Calculated properties

At the ωB97M-V/SMD//B3LYP-D4 with no outer waters level, aqueous-phase [Ta(C5H8NO4)(OH)4(H2O)] (octahedral, singlet, ligand bound by 1 carboxyl O, protonated at amine N; ligand, in any protonation state: L-glutamate) shows a WBI of the Ta–O bond to the ligand's carboxyl group of 0.60, a lowest Ta–OH WBI of 0.73, a greatest Wiberg bond index from Ta to a hydroxido ligand of 0.94 and a Wiberg bond order between Ta and coordinated water of 0.33.